Calculated properties

crystal	space group	system	method	degree of anharmonicity σ at 300 K from SCPH with a machine-learned potential corrected to r2SCAN, neglecting zero-point vibrations
PrAgCl4	P3	temperature: 300	self-consistent phonons (a learned potential corrected by r²SCAN+rVV10, on DFT's structure as the potential relaxed it when warm)	0.36